Calculations on ordered PrZr0.5Ti0.5As (P-4m2, tetragonal) with DFT (r2SCAN) yield an E_form of -1.11 eV per atom.
With r2SCAN+rVV10, we obtain for BiCuP2Se6 (R-3, rhombohedral) an E_form of -0.22 eV per atom.
Calculations on GdPb8Ge (Cmcm, orthorhombic) with DFT (r2SCAN) yield an E_form of -0.15 eV per atom.
With DFT (r2SCAN), we obtain for YRhIn (Pnma) an E_form of -0.84 eV per atom.
Calculations on Cu2V2O7 (Fdd2) with DFT (r2SCAN) yield an E_form of -1.88 eV per atom.
Calculations on LiMnMoF6 (P-31c, trigonal) with DFT (r2SCAN) yield an E_form of -2.83 eV per atom.
Calculations on SrVO3 (I4/mcm) with r2SCAN+U yield an E_form of -2.95 eV per atom.
With DFT (r2SCAN), we obtain for LaNi3Cu2 (P6/mmm) an E_form of -0.22 eV per atom. As measured, it has a formation enthalpy of -128.3 kJ/mol, or -0.2216 eV/atom (298 K).
With r2SCAN+rVV10, we obtain for CrBr2F (Immm) an E_form of -1.74 eV per atom.
With DFT (r2SCAN), we obtain for CsInSn2S6 (P-31m, trigonal) an E_form of -0.81 eV per atom.
With DFT (r2SCAN), we obtain for Mo (Im-3m) an E_form of 0.00 eV per atom.
Calculations on NaMnIO6 (P312, trigonal) with DFT (r2SCAN) yield an E_form of -1.22 eV per atom.